When Ba2V5O9 (P4/mmm, no. 123) is calculated with DFT (PBE), the shear modulus is 118.4 GPa and the Young's modulus is 292 GPa. We ran HSE06 hybrid DFT on Tl5Nb2S4Br9 (Immm, no. 71) and found that its calculated least direct gap is 2.71 eV. When LiAg2I3 (Cmme, no. 67) is calculated with r2SCAN+rVV10, the formation energy is -0.61 eV/atom. We ran r2SCAN+U on ScZr2V2F15 (R3c) (remark: the magnetic order is undecided) and found that its largest atomic moment is 2.25 μB, its magnetisation is 0.00 T and its lead of parallel spins over the best other order is -1.6 meV per magnetic atom.